We ran r2SCAN on Bi$_{2}$SnAu$_{2}$ (P2$_{1}$/m, no. 11) (remark: doubtful: it includes the strain energy of another functional's geometry) and found that its ΔH$_{f}$ is 0.03 eV atom⁻¹. We ran HSE06 on Ag$_{3}$Pt$_{5}$ (Amm2, no. 38) (remark: doubtful: it includes the strain energy of another functional's geometry) and found that its ΔH$_{f}$ is -0.04 eV atom⁻¹. When AlBa$_{3}$O (Pm$\bar{3}$m, no. 221) is calculated with MACE-MPA-0 (machine-learned potential), the ΔH$_{f}$ is -1.10 eV atom⁻¹. When Zr5Ru4Cu (P4/mmm) is calculated with PET-OMAD-S (machine-learned potential), the ΔH$_{f}$ is -0.52 eV atom⁻¹. We ran PBEsol on LaRuCoB2 (I-4m2) and found that its ΔH$_{f}$ is -0.48 eV atom⁻¹. When BaRh2GaAs (I4mm) is calculated with LDA (remark: doubtful: it includes the strain energy of another functional's geometry), the ΔH$_{f}$ is -0.77 eV atom⁻¹. We ran vdW-DF3-opt2 on Zr2ZnSi (Amm2) (remark: doubtful: it includes the strain energy of another functional's geometry) and found that its ΔH$_{f}$ is -0.64 eV atom⁻¹. We ran r2SCAN on Pd$_{3}$Mg$_{2}$Sb (P$\bar{3}$m1, no. 164) and found that its ΔH$_{f}$ is -0.65 eV atom⁻¹.